DFT results

[MACE-MPA-0 (machine-learned potential)] NiPd3Cu2Sn2 in Pmmm, orthorhombic: transverse elastic wave velocity in the polycrystal = 2.149 km s⁻¹, Debye temperature (elastic) = 289.4 K